PBEsol run on Si3CSn2(010) [Imm2, no. 44], film 11.8 angstroms in thickness (remark: doubtful) finished: electronic DOS in a window of about ±0.2 eV centered on the Fermi energy = 0.228 states/eV per atom